Calculated properties

Al6CuNi3Ru2 [P4mm, #99], V_{Ru}^× center (site 1 of 2), 48-atom supercell, referenced to the pure elements
functional: hybrid DFT (HSE06)
remark: doubtful: it includes the strain energy of another functional's geometry
E_f: 1.81 eV